DFT results

Formula	Symmetry	System	Functional	Remark	Result
trigonal Hf3Zr3IrSb2	No. 157	substitutional manganese on the zirconium site, site fraction 1/9	DFT-r2SCAN	-	density of states N(E) averaged over approximately EF ± 0.4 eV 0.694 states/eV per atom; spin polarization P close to the Fermi level 5.35 %; total spin moment ms of the cell 3.47 Bohr magnetons; largest on-site spin moment 4.246 Bohr magnetons
tetragonal VW2B2	No. 127	substitutional titanium on the vanadium site, site fraction 1/6	DFT (LDA)	-	density of states N(E) averaged over approximately EF ± 0.4 eV 0.456 states/eV per atom
(110)-oriented tetragonal TiNbPdZn surface	No. 99	7.9 Å slab	HISS+SOC	doubtful: it includes the strain energy of another functional's geometry	specific surface energy 1.9 J/m^2
monoclinic Ga3AlSb4	No. 6	neutral antimony monovacancy (site 4 of 4), 32-atom supercell	DFT-HSE06	-	theoretical largest energy gap near the Fermi level 0.501 eV; theoretical E_LUMO − E_HOMO 0.000 eV
V8O	P42/mnm	-	DFT-HSE06	-	ΔHf -0.6 eV/atom
Sc3SiSe	P21/m	(001) surface, 15.1 Å film	HSE12	-	theoretical band gap Eg 0.0 eV
orthorhombic Rb2CdFCl3	No. 71	-	DFT-r2SCAN	-	ΔHf -2.1 eV/atom
(11-20)-oriented trigonal Pt3CuAl6 surface	No. 156	6.3 Å slab	optB88-vdW	-	electron work function 4.7 eV